Computed values

(11-20)-oriented Rh2CoAl surface (P3m1, No. 156), 6.7-Å-thick slab / GGA-PBEsol / surface energy σ 2.4 J/m²
Ga7AlN6P2 (Pm, No. 6), neutral aluminum antisite on the gallium site (site 5 of 5), supercell of 32 atoms / r²SCAN / average displacement of first-nearest-neighbor atoms away from the defect site -0.045 Å / maximum displacement of a host atom from its unrelaxed position 0.051 Å
CeY2Cd9 (Immm, No. 71) / PET-OMat-S (machine-learned potential) / ΔH_f -0.3 eV per atom
Hf2Pt2GaBi (I-42d, No. 122) / HSE / computed smallest valence-to-conduction band gap at the same k-point 1.122 eV
Tl2HgGeTe4 (I-42m), (001) surface, 10.5 Å film / r2SCAN+SOC (remark: doubtful: it includes the strain energy of another functional's geometry) / surface energy σ 0.5 J/m²
Cr8Ru5, (10-11) film, about 8 Å thick, with Fe for the outermost Cr / GGA-PBEsol / average nearest-neighbor distance 2.356 Å / thickness d from the bottommost to the topmost atom 7.217 Å / substituent–host nearest-neighbor distance in the film 2.357 Å
In6Al5GeP10Sb2 (Cm, No. 8), two dopants in close proximity / GGA-PBEsol / DOS within ~0.4 eV of E_F 0.140 states/eV per atom
Cd4Zn2S3Te3 (P3m1, No. 156), neutral native cadmium interstitial, supercell of 36 atoms / HSE / computed largest spacing between adjacent energy levels near the Fermi level 0.779 eV / computed HOMO-LUMO gap 0.779 eV
ZrGa2Al (I-4m2, No. 119) / r2SCAN+SOC / DOS within ~0.4 eV of E_F 0.285 states/eV per atom
HfFeB4 (Cmmm, No. 65), nitrogen dopant on a boron site (site 2 of 3), 1/16 substitution / r²SCAN / DOS within ~0.4 eV of E_F 0.348 states/eV per atom
Pt4Ag (I4/m, No. 87) / GGA-PBEsol / ΔH_f 0.0 eV per atom
Pd3In (Pm-3m, No. 221), zinc dopant on an indium site, 1/8 substitution / r²SCAN / a 3.984 Å / mean distance between the dopant and its 12 nearest neighbours 2.780 Å / relative change in volume per atom -1.097 %